Hf₃VO₈ (P-4m2, no. 115)
functional: r2SCAN meta-GGA
net magnetic moment μ: 0.08 μB/atom

NaCoZr₂Cl₁₁ (C2/m, no. 12)
functional: PBE+U
electron effective mass: 1.90 m₀

TiNb₂MoCo₈ (P-4m2, no. 115), -1% isotropic strain within the (100) plane
functional: PET-OMat-S (machine-learned potential)
strain energy per atom: 3.088 meV/atom
mean in-plane normal stress in the tension-positive convention: -4.099 GPa

W4Ag (I4/mmm)
functional: DFT (PBE)
bulk resistivity × MFP, c direction: 10.42 10⁻¹⁶ Ω m²